We ran PBEsol+DMFT on the (010) surface of RuAgO4 (P-1, no. 2) (9.6 Å thick) and found that its maximum PM-phase persistent d-shell moment is 0.333 Bohr magnetons and its largest instantaneous d-electron local moment is 1.654 Bohr magnetons.
When Sr2AgO2Br (R-3m, no. 166) is calculated with r2SCAN meta-GGA, the lattice parameter a is 4.012 Å and the unit-cell parameter c is 29.92 Å.
We ran r2SCAN+rVV10 on the (10-10) surface of Sc4PtNi2Au (R-3m, no. 166) (6.6 Å thick) and found that its calculated E_gap is 0.00 eV.
When YPt3As (I4mm, no. 107) is calculated with r2SCAN+SOC, the formation energy from the elements is -0.89 eV per atom.
We ran DFT (PBEsol) on MnFeCo4Pd2Ni8 (Fmmm, no. 69) and found that its mass density is 9.607 g/cm3, its mean nearest-neighbour (NN) spacing is 2.462 Å, its lattice parameter a is 7.042 Å, its lattice parameter b is 7.167 Å, its unit-cell parameter c is 14.10 Å and its average bond length from Fe to its 12 closest atoms is 2.474 Å.
We ran DFT-LDA on CuZn3Ga (Cmcm) and found that its DOS within ~0.2 eV of EF is 0.211 states/eV per atom.
When Si substituting for B (site 2 of 2) in Ca4LuB3O10 (Cm) (1 in 6) is calculated with TM, the total spin moment ms of the cell is 1 Bohr magnetons and the largest local spin magnetic moment μ_spin is 0.189 Bohr magnetons.
When vanadium on the titanium site (next to 3 Al, 12 Mn and 1 Ti) in Ti3Mn8Al (P3m1, no. 156) (1 out of 9) is calculated with r2SCAN+SOC, the DOS within ~0.4 eV of EF is 1.067 states/eV per atom.
When BaSrIn2P2 (Imma, no. 74) is calculated with HSE06 hybrid DFT, the calculated E_gap is 0.00 eV.
When the (010) surface of In2Ga2BAs5 (Cm, no. 8) (5.9 Å thick) is calculated with DFT (PBEsol), the γ_surf is 0.59 J/m2.
We ran r2SCAN+SOC on the (001) surface of CaPtGe (P21/c) (3.5 Å film) (remark: doubtful: it includes the strain energy of another functional's geometry) and found that its γ_surf is 1.25 J/m2.
We ran HSE12 on Hf substituting for Ta in TaCo2 (Fd-3m) (1 in 8) (remark: doubtful: the cells may be in different spin or electronic states, so their differences needn't come from the stated change) and found that its DOS within ~0.4 eV of EF is 0.541 states/eV per atom, its DOS spin polarization near EF is 9.56 %, its total spin moment ms of the cell is 27.49 Bohr magnetons and its largest local spin magnetic moment μ_spin is 1.904 Bohr magnetons.
We ran r2SCAN meta-GGA on Ni substituting for Cu in TiIr2Cu (P4/mmm) (1 in 8) and found that its lattice parameter a is 3.906 Å, its unit-cell parameter c is 3.579 Å, its average distance from the dopant site to its 12 nearest neighbors is 2.674 Å and its relative change in volume per atom is -0.276 %.
We ran DFT (PBEsol) on the (110) surface of HfNb2Mo (P4/mmm, no. 123) (4.6 Å thick) and found that its DOS within ~0.2 eV of EF is 1.444 states/eV per atom.
When the (110) surface of ZrPd2In (Fm-3m) (4.6 Å film) is calculated with DFT-LDA, the DOS within ~0.2 eV of EF is 0.766 states/eV per atom.
When the Cd_Tl defect (site 1 of 4) in Tl4SiS4 (Cc, no. 9) (dopant: Cd, 12.5%) is calculated with r2SCAN meta-GGA, the lattice parameter a is 13.36 Å, the lattice parameter b is 11.06 Å, the unit-cell parameter c is 7.439 Å, the average distance from the dopant site to its 9 nearest neighbors is 3.275 Å and the relative change in volume per atom is -1.530 %.
We ran DFT (PBEsol) on a (010) film of TiPd (about 11 Å thick (on the ordered crystal's own axes)) and found that its DOS within ~0.2 eV of EF is 1.358 states/eV per atom.
We ran DFT (PBEsol) on HgSe (Pmn21, no. 31) and found that its formation energy from the elements is -0.12 eV per atom. Measurements on HgSe (α, F-43m) find a formation enthalpy of -57 kJ/mol (298.15 K, evaluated from vapour pressure, emf and solubility data).
When Si substituting for C in TiCr2AlC2 (P63/mmc) (1 in 16) is calculated with r2SCAN meta-GGA, the lattice parameter a is 2.998 Å, the unit-cell parameter c is 17.82 Å, the average distance from the dopant site to its 6 nearest neighbors is 2.288 Å and the relative change in volume per atom is 2.489 %.
When the (110) surface of ZrIrCuAl (F-43m) (4.4 Å film) is calculated with r2SCAN meta-GGA, the mean nearest-neighbour (NN) spacing is 2.534 Å, the film thickness (nucleus to nucleus) is 2.617 Å and the minimum interatomic distance is 2.485 Å.
We ran r2SCAN+rVV10 on CoPt4Cu7 (P2/m, no. 10) (remark: doubtful: it includes the strain energy of another functional's geometry) and found that its formation energy from the elements is -0.10 eV per atom.
We ran SG4 on the Ge_C defect (site 2 of 2) in Zr5C4N (C2/m, no. 12) (1 out of 12) and found that its DOS within ~0.4 eV of EF is 0.213 states/eV per atom.
When the Fe_Au defect in AuAl (Pnma, no. 62) (dopant: Fe, 25%) is calculated with r2SCAN meta-GGA, the lattice parameter a is 6.068 Å, the lattice parameter b is 3.347 Å, the unit-cell parameter c is 6.433 Å, the average distance from the dopant site to its 10 nearest neighbors is 2.722 Å and the relative change in volume per atom is -5.319 %.
When LiTaO3 (Cmcm, no. 63) is calculated with DFT (PBEsol), the lattice parameter a is 6.589 Å, the lattice parameter b is 7.528 Å, the unit-cell parameter c is 5.635 Å, the mass density is 5.606 g/cm3, the mean nearest-neighbour (NN) spacing is 1.903 Å and the minimum interatomic distance is 1.795 Å. As measured, LiTaO3 (R3c) has a density of 7450 kg/m³ (single crystal, trigonal 3m).
When the neutral V_Sn defect (site 2 of 4) in MgLa2Sn9 (P4/mmm, no. 123) (24-atom supercell, elemental reference states) is calculated with DFT (PBEsol), the energy of formation is 1.25 eV.
When the Ga_Co defect (site 1 of 3) in Ru2RhCo3Al6 (P1, no. 1) (1 out of 9) is calculated with r2SCAN meta-GGA (remark: doubtful), the lattice parameter a is 2.979 Å, the lattice parameter b is 6.484 Å, the unit-cell parameter c is 8.208 Å and the average distance from the dopant site to its 14 nearest neighbors is 2.747 Å.
When BaSrSnBiO6 (F-43m, no. 216) is calculated with AM05 (remark: doubtful: it includes the strain energy of another functional's geometry), the energy relative to the composition-weighted average of Ba2SnBiO6 and Sr2SnBiO6 in their Fm-3m forms is 2.200 meV atom⁻¹.
We ran DFT (PBEsol) on the neutral V_Ga defect (site 1 of 4) in Ga2AlN3 (Pm, no. 6) (48-atom simulation cell) and found that its total spin moment ms of the cell is 3 Bohr magnetons and its largest local spin magnetic moment μ_spin is 0.505 Bohr magnetons.
We ran HSE06 hybrid DFT on the (100) surface of Ca2MgSe3 (Immm, no. 71) (8.1 Å thick) and found that its ionization potential (IP) is 5.17 eV.
We ran r2SCAN meta-GGA on the neutral Li_i defect in Sc5In3N8 (Amm2, no. 38) (32-atom simulation cell) and found that its displacement d_max of the most displaced host atom is 0.269 Å.
We ran DFT-LDA on RhCo (P-3m1, no. 164) (remark: doubtful: it includes the strain energy of another functional's geometry) and found that its formation energy from the elements is 0.10 eV per atom.
When a (001) film of Hf2Ta3 (about 9 Å thick ({433} on the underlying cubic axes), with Sc for the outermost Hf) is calculated with HSE06 hybrid DFT, the work function Φ is 3.26 eV.